Task: estimate the r²SCAN result for monoclinic ScLiSi2O6 (space group P21/c).
Answer: density 3.08 g/cm³, energy above competing phases -5 meV/atom and cohesive energy 6.37 eV/atom

Task: estimate the r²SCAN result for orthorhombic MnSeS (space group Pmn21).
Answer: density 4.47 g/cm³, energy above competing phases 113 meV/atom, cohesive energy 3.54 eV/atom and states at Fermi level 0.03 per eV per atom

Task: estimate the r2SCAN+U result for tetragonal BaLaCoO4 (barium lanthanum cobalt oxide) (space group I4mm).
Answer: density 6.74 g/cm³, energy above competing phases 54 meV/atom and states at Fermi level 0.12 per eV per atom

Q: What does r²SCAN give for orthorhombic Hf-Cr-Be compound HfCr6Be6 (space group Immm) (spin polarisation off)?
A: The density is 6.54 g/cm³, the cohesive energy is 3.75 eV/atom and the states at Fermi level is 0.62 per eV per atom.

Q: What does r2SCAN+rVV10 give for ScGeSe3 (space group R-3)?
A: The density is 4.74 g/cm³, the energy above competing phases is 12 meV/atom and the cohesive energy is 4.39 eV/atom.

Task: estimate the r²SCAN result for hexagonal SnNb3Se3 (tin niobium selenide) (space group P63/m).
Answer: density 7.02 g/cm³, energy above competing phases 296 meV/atom, cohesive energy 4.82 eV/atom and states at Fermi level 0.36 per eV per atom

Task: estimate the r²SCAN result for NpBeB4 (space group Pbam).
Answer: density 8.42 g/cm³, energy above competing phases 111 meV/atom, cohesive energy 5.87 eV/atom and states at Fermi level 0.34 per eV per atom

Q: What does r2SCAN+rVV10 give for trigonal iron thiogallate?
A: The density is 3.85 g/cm³.